{"formula": "amorphous HfO2 film surface with an areal OH density of 6.7/nm²", "case": "trimethylindium adsorbed on a full inhibitor layer of (dimethylamino)trimethylsilane (bound by SiMe3(NMe2) + H* → SiC3H9* + C2H7N; 2.5 per nm²), lateral cell area: 1.19 nm²", "xc": "r2SCAN+rVV10", "remark": "one patch of a glass that a learned potential made", "shortest distance from the molecule's In to the surface's O [Å]": 2.32, "height of the precursor's In above the undisturbed layer's top heavy atom [Å]": -3.1, "net Bader charge of the adsorbed molecule [e]": -0.03}